M2-phase O2V by r2SCAN+U → depth of the other spin channel's band edge below the valence band maximum 0.83 eV, width of the fully spin-polarized energy window above the CBM 0.93 eV
Al3Hf3NiRh2 (P-62m) by DFT (r2SCAN) → magnitude of C_Q(Ni) 13.9 MHz, highest nuclear quadrupole resonance frequency of nickel 6.96 MHz, V_zz(Rh) 16.5 ×10²¹ V/m², EFG asymmetry (Rh) 0.00, V_zz(Al) 1.05 ×10²¹ V/m², EFG asymmetry (Al) 0.60
Pt2TaV5 (P-4m2) by DFT (r2SCAN) → CIELAB lightness 85, CIELAB a* -1, colour coordinate b* 4, C* (CIELAB color) 4
TlSr2Nb3O10 (P4/mmm) by r2SCAN shifted to the HSE06 gap → real part of the refractive index at 589 nm with the electric field perpendicular to c 2.16, refractive index n_c at 589 nm 2.20
FeMoPt6 (P4/mmm) by DFT (r2SCAN) → 4d orbital population per Mo atom (occupied states) 5.1, DOS-weighted average of E − E_F over occupied Mo 4d states -3.52 eV, 3d orbital population per Fe atom (occupied states) 6.4, DOS-weighted average of E − E_F over occupied Fe 3d states -4.09 eV, 5d orbital population per Pt atom (occupied states) 8.9, DOS-weighted average of E − E_F over occupied Pt 5d states -3.96 eV
Ga5Pd2Y4 (P2/m) by DFT (r2SCAN) → mean Bader charge on yttrium atoms 1.62 e, mean Bader charge on palladium atoms -1.32 e, mean Bader charge on gallium atoms -0.77 e
FeO4P (Pna21) by r2SCAN+U → 3d orbital population per Fe atom (occupied states) 5.7, band center ε_3d − E_VBM of occupied Fe states -5.18 eV, 3p orbital population per P atom (occupied states) 1.0, band center ε_3p − E_VBM of occupied P states -4.93 eV, 2p orbital population per O atom (occupied states) 5.1, band center ε_2p − E_VBM of occupied O states -2.70 eV
Fe2S2Y5 (Cmcm) by DFT (r2SCAN) → N(E_F) 0.56 per eV per atom
Os2Si3 (Pbcn) by DFT (r2SCAN) → electron DOS mass m_de 0.62 m0, effective conduction band density of states (300 K) 1.2e+19 cm⁻³, energy distance from the lowest conduction band to the next 0.00 eV, hole mass 0.40 m0, hole DOS effective mass 0.48 m0, VB effective density of states at 300 K 8.4e+18 cm⁻³
Ba3SbO (Cmcm) by r2SCAN+rVV10 → magnitude of C_Q(O) 0.336 MHz, highest nuclear quadrupole resonance frequency of oxygen 0.095 MHz
Ba2Ga3PdPt4 (P-4m2) by DFT (r2SCAN) → hyperbolic window width 0.00 eV, mean imaginary dielectric constant ε₂ due to interband transitions at wavelengths of 800 to 2500 nm 37
C8H4Br3N (P21/c) by r2SCAN+rVV10 → energy offset between the first and second valence bands 0.00 eV